Simulation summary

defect complex of an oxygen vacancy and an added hydrogen atom near the a-Al2O3/a-InGaZnO4 heterointerface, depth in a-InGaZnO4 = 6.4 Å, relative to interface 1; HSE (remark: one site in one model; the defect moves or rebonds away from this site; a lower structure may be missing; the passivant doesn't stay bonded at the defect; includes a wider rearrangement of the stack; not checked against measurements); E_b (positive if bound) vs. interstitial H 4.7 Å into amorphous InGaZnO4, E_F at the valence band maximum of amorphous InGaZnO4 -0.26 eV; E_b (positive if bound) vs. interstitial H 4.7 Å into amorphous InGaZnO4, E_F at mid-gap of amorphous InGaZnO4 -0.26 eV; H binding energy relative to interstitial H 4.7 Å into a-InGaZnO4, positive if bound, E_F at the CBM of a-InGaZnO4 -0.26 eV